First-principles data

[r2SCAN] YAgS2 (space group P2/m): average electron effective mass = 0.84 m0
[r²SCAN+rVV10] NaLiAc2Te4 (space group P2/m): average electron effective mass = 0.45 m0